At the r²SCAN level, copper segregated at the Mo(110)∥N-terminated wz-AlN(000$\bar{1}$) coincidence interface (one solute atom per 0.84 nm², with AlN strained 1.4% and -0.6% to fit a 6:5 surface-cell match at 19.5° rotation) (remark: not checked against measurements; an idealized interface, with no sites tried inside the AlN) shows a free-surface segregation energy in molybdenum, solute on the Mo fracture surface, referenced to a bulk substitutional site (negative if bound) of -0.88 eV.